First-principles data

crystal, case, functional, remark, quadrupole coupling C_Q of ⁷¹Ga [MHz]
amorphous InGaZnO4 generated with a cooling rate of 270 K/ps, "Ga atom (bonded to 4 O; 3.58 Å from the defect) at an O vacancy holding one H (charge -1; as H on metal; the missing O was bonded to 2 In and 1 Ga; nearest metals Ga at 1.6 Å, In at 2.1 Å, In at 2.7 Å, Ga at 3.5 Å and Ga at 3.6 Å)", HSE06 on r2SCAN geometries, "such values missed their lab check; a learned potential made the glass; it may ionize in a larger cell; metals trap two of the electrons, and in HSE06 such forms are almost never as stable as charge +1", -9.3